Within DFT (PBE), zircon-type YAsO$_4$ in I4$_1$/amd, no. 141 (-0.8% axial strain in the [100] direction) is found to have a c-axis lattice parameter of 6.375 angstrom, a ρ of 4.678 g/cm³, a mean NN distance of 1.816 angstrom, a shortest Y–neighbor distance in the first coordination shell of 2.303 angstrom, a longest Y–neighbour distance in the first coordination sphere of 2.435 angstrom and a mean transverse normal strain of 0.139 %. In the lab, unstrained YAsO4 (chernovite, I41/amd) shows a = 7.039, c = 6.272 Å (single crystal) and a density of 4.866 g/cm³ (single crystal, calculated from X-ray cell).
FeCo2NiB2 in Cm (+2% biaxial strain in the (001) plane, other dimensions held) was studied in DFT (PBE), where its calculated bandgap equals 0.00 eV.